Formula & Symmetry & System & Method & Result \\
\hline
Co3Si & P63/mmc & -2.4% uniaxial strain along [0001] & PBEsol+DMFT & highest long-lived on-site d-electron moment in the paramagnetic (PM) phase 0.261 Bohr magnetons; largest instantaneous d-electron local moment 1.428 Bohr magnetons; m*/m$_{band}$ 1.523 \\
TaAlF$_6$ (tantalum aluminum fluoride) & No. 225 & - & r²SCAN & average volume per atom 23.9 Å³/atom \\